DFT results

r2SCAN+U run on Cu2NiO5Si (C2/m, No. 12) finished: bulk elastic modulus = 117 GPa
r²SCAN run on AlBS4Zn (I-4, No. 82) finished: cell volume per atom = 18.7 Å³/atom
r²SCAN run on RuSi2 (Cmce, No. 64) finished: magnetic moment per atom = 0.00 μB/atom
r²SCAN run on CuHf2Pt3 (P4mm, No. 99), (110) facet finished: surface energy per unit area = 1.64 J/m^2
r2SCAN+rVV10 run on SbSc6Se5 (C2/m, No. 12) finished: density ρ = 5.19 g/cm³, E_hull (compound itself excluded from the hull) = 39 meV per atom, atomisation energy per atom = 5.17 eV atom⁻¹, density of states at the Fermi level = 0.54 per eV per atom
r2SCAN+rVV10 run on BeGeN2 (Pna21, No. 33), (120) facet finished: VBM depth below vacuum = 5.53 eV
r²SCAN run on Co6GeLa12 (Im-3, No. 204) finished: ΔH_f = -0.08 eV atom⁻¹
diffusion Monte Carlo on cohesion (with LDA's fixed nodes) run on sodium orthothioborate (Na3BS3) (C2/c, No. 15) finished: DMC cohesive energy = 3.72 eV atom⁻¹
r²SCAN run on As2MoNi4 (P42/mnm, No. 136), (211) facet, non-spin-polarized finished: surface energy per unit area = 1.33 J/m^2
r2SCAN+rVV10 run on BeHg3Te4 (P-43m, No. 215) finished: shear modulus μ = 17.2 GPa, modulus of elasticity = 46 GPa
r²SCAN run on C2Nb2Zr (Immm, No. 71) finished: magnetic moment per atom = 0.00 μB/atom
r2SCAN with the coupling to phonons run on A15 GeMo3 (Pm-3n, No. 223) finished: γ (r2SCAN) = 6.63 mJ/(mol K²)
G0W0 from r2SCAN, before the exciton run on RbBr4 (P1) finished: theoretical QP gap E_g (G₀W₀, no e–h interaction) = 3.74 eV
r²SCAN run on CdLaNi (Cmcm, No. 63) finished: ΔH_f = -0.33 eV atom⁻¹
HSE run on Cl5K (Cm, No. 8) finished: theoretical bandgap energy = 3.55 eV
r²SCAN run on Y2TeSe (R3m) finished: magnetic moment per atom = 0.00 μB/atom
the relaxation of a second structure type (r2SCAN) run on rock-salt RbI (Fm-3m) finished: theoretical E_g^KS(zinc-blende phase) − E_g^KS(initial phase) = -0.09 eV, relative change in volume on going to the zincblende phase = 40.8 %
r²SCAN run on CaGeNi2Sb (I4mm, No. 107) finished: magnetic moment per atom = 0.00 μB/atom
r2SCAN+DMFT at 600 K with a fixed double counting, paramagnetic run on AsCV3 (Cmcm, No. 63) finished: gap in the paramagnetic DMFT spectral function = 0.0 eV, DMFT mass enhancement = 1.25, Sommerfeld coefficient γ per formula unit from DMFT = 9.9 mJ/(mol K²), highest DMFT-calculated instantaneous local moment along the quantization axis = 1.81 μ_B, largest long-lived local moment along one axis in paramagnetic DMFT = 0.18 μ_B
r²SCAN run on FePt2 (I4/mmm, No. 139) finished: volume expansion upon N insertion = 37.1 %, avg. E_bind per interstitial N atom = -1.03 eV, energy above competing phases after full N insertion = 422 meV per atom, magnitude of the volume change per added N atom = 8 Å^3
r²SCAN run on SrCeH4 (P4/mmm) finished: ΔH_f = -0.63 eV atom⁻¹
PBEsol+DMFT at 600 K with a fixed double counting, paramagnetic run on AlFe4Mg (F-43m, No. 216), double counting: fixed, bands: pbesol, kelvin: 600 finished: gap in the paramagnetic DMFT spectral function = 0.0 eV, DMFT mass enhancement = 3.59, Sommerfeld coefficient γ per formula unit from DMFT = 180.4 mJ/(mol K²), largest long-lived local moment along one axis in paramagnetic DMFT = 1.48 μ_B, highest DMFT-calculated instantaneous local moment along the quantization axis = 2.21 μ_B
r²SCAN run on LaMn2GeN (Cmcm) finished: ΔH_f = -0.89 eV atom⁻¹
PBEsol+DMFT at 600 K with a fixed double counting, paramagnetic run on Fe5Ga2Si (I4/mmm, No. 139) finished: gap in the paramagnetic DMFT spectral function = 0.0 eV, DMFT mass enhancement = 4.00, Sommerfeld coefficient γ per formula unit from DMFT = 132.4 mJ/(mol K²), highest DMFT-calculated instantaneous local moment along the quantization axis = 2.26 μ_B, largest long-lived local moment along one axis in paramagnetic DMFT = 1.61 μ_B
G0W0 from r2SCAN (with r2SCAN's spin-orbit coupling added) run on GeO4Si (P3121, No. 152) finished: theoretical lowest direct energy gap at the G0W0 level including spin–orbit interaction = 8.29 eV, theoretical difference between the direct and fundamental band gaps (G0W0+SOC) = 0.10 eV
r²SCAN run on Ag6F12Ni (R-3, No. 148), (01-12) facet finished: vacuum work function = 6.58 eV
r2SCAN with spin-orbit coupling in second variation run on Fe9LaSi4 (I4/mcm, No. 140) finished: orbital contribution μ_L to the moment of the most magnetic atom in r²SCAN = 0.053 μ_B
r2SCAN+rVV10 run on wurtzite indium arsenide (P63mc, No. 186) finished: ΔH_f = -0.35 eV atom⁻¹ [experiment: InAs (F-43m): formation enthalpy -58.6 kJ/mol (298 K)]
diffusion Monte Carlo on cohesion (with LDA's fixed nodes) run on BSe2 (P21/c) finished: DMC cohesive energy = 3.952 eV atom⁻¹
r2SCAN+rVV10 run on ErHPb (P4/nmm, No. 129), (100) facet finished: vacuum work function = 3.20 eV
r²SCAN run on YNi4Ga6 (P-6m2) finished: density ρ = 7.74 g/cm³, E_hull (compound itself excluded from the hull) = 59 meV per atom, atomisation energy per atom = 4.08 eV atom⁻¹, density of states at the Fermi level = 0.45 per eV per atom
r²SCAN run on C2La2Te (C2/c, No. 15) finished: density ρ = 5.94 g/cm³, E_hull (compound itself excluded from the hull) = 15 meV per atom, atomisation energy per atom = 6.06 eV atom⁻¹, density of states at the Fermi level = 0.17 per eV per atom